According to r2SCAN meta-GGA, Sr<sub>2</sub>Se<sub>3</sub> in I4<sub>1</sub>md has a hole mass (harmonic mean over directions) of 0.851 m_e.
At the MS1 level, rhombohedral RbK4AuAs2 in R-3m (remark: doubtful) shows a hole mass (harmonic mean over directions) of 0.987 m_e.
According to LAK, Ca2InIO6 in R3 has a hole mass (harmonic mean over directions) of 3.210 m_e.
According to DFT (PBEsol), Ba3Lu2S6 in I4/mmm has a hole mass (harmonic mean over directions) of 0.661 m_e, a shear modulus (Hill average) of 21.21 GPa, a Young's modulus (Hill average) of 55.88 GPa, an elastic constant C11 of 87.53 GPa and an elastic constant C12 of 45.94 GPa.
According to HSE06 hybrid DFT, Lu<sub>2</sub>BiPO<sub>6</sub> in R3m (remark: doubtful) has a hole mass (harmonic mean over directions) of 5.787 m_e.
According to optB88-vdW, Ca<sub>2</sub>PCl in R-3m has a hole mass (harmonic mean over directions) of 0.730 m_e.
At the DFT (PBEsol) level, CaNbNO<sub>2</sub> in P4mm (remark: doubtful) shows a hole mass (harmonic mean over directions) of 0.617 m_e.
At the r2SCAN meta-GGA level, In<sub>4</sub>Ga<sub>3</sub>AlSb<sub>8</sub> in P-4m2 (remark: doubtful: the gap is so narrow that the bands may be inverted) shows a hole mass (harmonic mean over directions) of 0.045 m_e.
According to AM05, Sr<sub>2</sub>Ag<sub>2</sub>AsPO<sub>8</sub> in Amm2 has a hole mass (harmonic mean over directions) of 1.772 m_e.
According to r2SCAN meta-GGA, HgGaAlTe2SSe in P1 has a hole mass (harmonic mean over directions) of 0.326 m_e, a highest zone-centre vibration of the computed cell of 416.3 cm⁻¹ and an energy of mixing from HgGaAlS3Se and HgGaAlTe3Se in the P1 structure of 12.47 meV/atom.
According to DFT (PBEsol), TiSiO<sub>4</sub> in Pnc2 has a hole mass (harmonic mean over directions) of 1.417 m_e, a shear modulus (Hill average) of 117.9 GPa, a Young's modulus (Hill average) of 307.7 GPa, a Poisson's ratio (Hill average) of 0.305 and a longitudinal speed of sound in a polycrystal of 9.805 km/s.
At the r2SCAN meta-GGA level, RbZn<sub>2</sub>AlS<sub>4</sub> in I-42m (remark: doubtful) shows a hole mass (harmonic mean over directions) of 1.871 m_e.
At the DFT (PBEsol) level, NaYSeTe in R3m shows a hole mass (harmonic mean over directions) of 0.362 m_e, a shear modulus (Hill average) of 22.59 GPa, a Young's modulus (Hill average) of 56.11 GPa, an elastic constant C11 of 78.15 GPa and an elastic constant C12 of 21.06 GPa.
According to LDA (VWN), TiSiC<sub>2</sub> in P-4m2 (remark: doubtful: the gap is so narrow that the bands may be inverted) has a hole mass (harmonic mean over directions) of 0.761 m_e.
According to DFT (PBEsol), trigonal Tl2AgIrCl6 in P-3m1 has a hole mass (harmonic mean over directions) of 1.699 m_e, a shear modulus (Hill average) of 4.98 GPa, a Young's modulus (Hill average) of 13.35 GPa, an elastic constant C11 of 27.61 GPa and an elastic constant C12 of 10.74 GPa.
At the PBEsol+D3(BJ) level, Cd2ZnSeTe2 in Cmc21 shows a hole mass (harmonic mean over directions) of 0.225 m_e.
According to DFT (PBEsol), KBaSb in F-43m (remark: doubtful) has a hole mass (harmonic mean over directions) of 1.044 m_e.
According to DFT (PBEsol), ScGa<sub>2</sub>Cu<sub>3</sub>O<sub>6</sub> in C2/m (remark: doubtful: it relaxed to a cell whose proportions differ from the given one's by over 8%) has a hole mass (harmonic mean over directions) of 4.000 m_e, a shear modulus (Hill average) of 52.99 GPa, a Young's modulus (Hill average) of 143.0 GPa, a highest zone-centre vibration of the computed cell of 697.3 cm⁻¹, an energy of mixing from ScCuO2 and GaCuO2 in the R-3m structure of 27.51 meV/atom and a Poisson's ratio (Hill average) of 0.349.
At the SOGGA11 level, YSc<sub>2</sub>In<sub>2</sub>N<sub>5</sub> in I4/mmm shows a hole mass (harmonic mean over directions) of 0.376 m_e.
At the r²SCAN+rVV10 level, SiGe<sub>9</sub> in I-4m2 shows a hole mass (harmonic mean over directions) of 0.083 m_e.
According to DFT-LDA, HfNb2WO10 in P4mm (remark: doubtful) has a hole mass (harmonic mean over directions) of 0.604 m_e.
According to DFT (PBEsol), LaSeF in R-3m has a hole mass (harmonic mean over directions) of 0.711 m_e, a shear modulus (Hill average) of 18.33 GPa, a Young's modulus (Hill average) of 49.88 GPa, an elastic constant C11 of 99.40 GPa and an elastic constant C12 of 40.74 GPa.
At the AM05 level, MgHgZnSe<sub>3</sub> in P3m1 shows a hole mass (harmonic mean over directions) of 0.132 m_e.
According to DFT (PBEsol), La2OSeF2 in R-3m has a hole mass (harmonic mean over directions) of 1.179 m_e, a shear modulus (Hill average) of 47.34 GPa, a Young's modulus (Hill average) of 122.6 GPa, an elastic constant C11 of 173.5 GPa and an elastic constant C12 of 82.63 GPa.
According to r2SCAN meta-GGA, InGa<sub>3</sub>AlP<sub>5</sub> in Imm2 has a hole mass (harmonic mean over directions) of 0.265 m_e.
According to r2SCAN meta-GGA, half-Heusler TiRhBi has a hole mass (harmonic mean over directions) of 0.575 m_e.
At the PBEsol+D3 level, Cs2SiCl5Br in I4mm shows a hole mass (harmonic mean over directions) of 1.369 m_e.
According to mBJ, Be<sub>4</sub>Te<sub>3</sub>S in Pm has a hole mass (harmonic mean over directions) of 0.389 m_e.
At the LDA+U level, CsKCu<sub>2</sub>Cd<sub>2</sub>S<sub>4</sub> in Cmm2 shows a hole mass (harmonic mean over directions) of 1.226 m_e and a highest zone-centre vibration of the computed cell of 410.7 cm⁻¹.
According to PBEsol+D3(BJ), CdHg2ZnS4 in R3m has a hole mass (harmonic mean over directions) of 0.153 m_e.
At the DFT (PBEsol) level, TiGe<sub>3</sub>C<sub>4</sub> in P3m1 shows a hole mass (harmonic mean over directions) of 0.521 m_e, a shear modulus (Hill average) of 98.80 GPa, a Young's modulus (Hill average) of 250.1 GPa, an elastic constant C11 of 357.1 GPa and an elastic constant C12 of 100.8 GPa.
At the r²SCAN+D3(BJ) level, BiSbTe<sub>3</sub> in Pmn2<sub>1</sub> shows a hole mass (harmonic mean over directions) of 0.367 m_e. As measured, BiSbTe3 (R-3m) has a hole mass of 0.14 m_e (single crystal, cyclotron mass, p-type metallic sample, Shubnikov-de Haas oscillations).